DFT results

B2S3 (space group C2), start: HSE06 / G₀W₀@HSE06 / minimum direct G0W0 band gap (HSE06 starting point): 4.91 eV / minimum direct gap minus fundamental gap (G0W0 on HSE06): 0.10 eV